First-principles data

| Formula | Symmetry | System | Method | Remark | net magnetization [μ_B/atom] | measured |
|---|---|---|---|---|---|---|
| Cd5 P1 Ru6 | Immm | at 5 GPa | HSE06 | - | 0.43 | - |
| Cu2 O4 Y1 | I4<sub>1</sub>/a | - | r2SCAN | - | 0.14 | - |
| beta-cobalt | - | -2% uniaxial strain along [001] | MGGAC | - | 1.81 | unstrained Co (fcc, Fm-3m): saturation moment per atom 1.7 μB (bulk phase value) |
| Au1 F6 Ru1 | R-3m | - | HSE06 | - | 0.38 | - |
| Hf2 S6 V1 | R-3 | at 2 GPa | r2SCAN+rVV10 | - | 0.11 | - |
| Fe1 Ni1 Pd2 | P2/m | - | HSE06 | - | 1.21 | - |
| Ag4Co | Ibam | - | rev-vdW-DF2 | - | 0.31 | - |
| Np2 Rh2 Sn1 | P4/mbm | - | rVV10 | - | 1.37 | - |
| K1 La2 Mn1 O5 | Immm | spins parallel | SOGGA | - | 0.44 | - |
| Fe3 Ir8 | C2/m | +3.38% shear strain between [001] and [010] | LDA | - | 0.45 | - |
| ordered VZrS<sub>2.5</sub>Se<sub>1.5</sub> | Pm | - | r2SCAN+D3(BJ) | - | 0.17 | - |
| O5 Pr2 S2 Zr2 | I4/mmm | at 5 GPa | r2SCAN | - | 0.36 | - |
| Ca1 Mn1 O8 S1 Te1 | P3m1 | on the lattice of CaMgTeSO8 | PBEsol | - | 0.42 | - |
| Cr1 F6 Pt1 | P-1 | spins alternating (100) planes | SOGGA | doubtful: the run may have ended in a false, metastable or unconverged electronic or spin state | 0.00 | - |
| Fe2 Ni3 Pt1 | P4/mmm | - | AM05 | - | 1.22 | - |
| YMnRuGe2 | I-4m2 | - | MS-PBEl | - | 0.55 | - |
| Co1 Pd1 Pt1 | Imm2 | - | PBEsol | - | 0.89 | - |
| Br4 Mn1 Rb2 | I4/mmm | on the lattice of Rb2MnCl4 | rSCAN | - | 0.71 | - |
| Cr1 Ni6 Sn1 | P4/mmm | -1% uniaxial strain along [001] | LDA | - | 0.22 | - |
| Fe2 N3 Na1 Sr2 | C2/c | -4.5% uniaxial strain along [100] | r2SCAN | - | 0.00 | - |
| Co6 Ge4 Pt1 | P3m1 | +1.5% biaxial strain in the (0001) plane | TASK | - | 0.69 | - |
| Ag3 Co1 Ni4 | P4mm | +3% biaxial strain in the (100) plane | v2-sregTM | - | 0.52 | - |
| Co2 U1 | Fd-3m | - | PBEsol | - | 0.20 | - |
| Cu1 F6 Pt1 | P-31c | - | PBEsol | - | 0.12 | - |